When Ga4PAs3 [R3m, #160] (under biaxial strain of -0.5% in the (0001) plane) is calculated with PET-OMat-S (machine-learned potential), the elastic strain energy is 0.502 meV per atom and the average in-plane stress (tensile positive) is -0.725 GPa.